DFT results

Within DFT-LDA, Mg5SSeTe3 in R3m (+0.8% uniaxial strain along [0001]) is found to have an energy relative to the unstrained cell of 0.341 meV/atom and a uniaxial stress, positive in tension of 0.484 GPa.
Cd2MgZn3O6 in P1 was studied in MACE-MPA-0 (machine-learned potential), where its shear modulus (Hill average) equals 31.79 GPa, its Young's modulus (Hill average) equals 86.89 GPa, its Poisson's ratio (Hill average) equals 0.367, its longitudinal speed of sound in a polycrystal equals 5.260 km/s, its transverse speed of sound in a polycrystal equals 2.414 km/s and its elastic Debye temperature equals 338.2 K.
NaZnTeH in R-3m was studied in r2SCAN+D4, where its mean electron effective mass equals 0.31 m_e.
Within DFT (PBEsol), YCu4Zn2 in I4/mmm (+2.25% biaxial strain in the (001) plane, other dimensions held) (remark: doubtful: two programs disagree under PBEsol) is found to have an energy relative to the unstrained cell of 11.78 meV/atom.
Within PET-OMat-S (machine-learned potential), MgYZn2Pb in I-4m2 is found to have a volume of 22.2 Å³/atom.
CaRhPtO6 in P312 was studied in HSE06 hybrid DFT, where its bulk modulus equals 110 GPa.
Within PBEsol+SOC, Rh2CuV in Fm-3m is found to have a computed band gap of 0.00 eV.
ordered AlP0.6As0.4 in I-4m2 was studied in GFN1-xTB (tight binding), where its volume equals 21.5 Å³/atom.
Within AM05, B20 PtAl in P213 (+2.4% uniaxial strain along [111]) is found to have a volume of 14.5 Å³/atom.
CdSe (cadmium selenide) in Fm-3m (+2.4% biaxial strain in the (110) plane) was studied in AM05, where its computed band gap equals 0.00 eV. As measured, unstrained CdSe (P63mc) has a band gap of 1.7 eV (bulk).
Within HSE06 hybrid DFT, LiGa2Ge in P4/mmm (remark: doubtful) is found to have a mean Fermi velocity of 12.27 10⁵ m/s.
Ti2CuAg3 in P-6m2 was studied in HSE06 hybrid DFT, where its bulk modulus equals 117 GPa.
GaAl2N2Sb in Cm was studied in DFT (PBEsol), where its formation energy equals -0.50 eV/atom.
CaPdAuZn in R3m (on the lattice of CaPdCuZn) was studied in SOGGA, where its computed band gap equals 0.00 eV.
Ge2S2SeTe in P3m1 was studied in rMS-RPBEl (remark: doubtful: it includes the strain energy of another functional's geometry), where its formation energy equals 0.02 eV/atom.
Within r2SCAN meta-GGA, ordered In0.75Al0.25Sb in Pmm2 is found to have a density of 5.299 g/cm³, a mean distance to the nearest neighbour of 2.756 Å, a lattice constant a of 4.567 Å, a lattice constant b of 9.138 Å, a lattice constant c of 6.446 Å and a mean distance from the Sb site to its 4 nearest neighbours of 2.797 Å.